Calculated properties

| Formula | Case | Theory | N(E) within ~0.2 eV of EF [states/eV per atom] | Spin polarisation of the electronic states near the Fermi level [%] | Maximum site-projected spin moment [μB] |
|---|---|---|---|---|---|
| Pt4Ni4Ga | slab model of the (100) surface, approximately 8 Å thick, indexed in the unit cell of the ordered structure | DFT-LDA | 1.514 | -43.07 | 0.560 |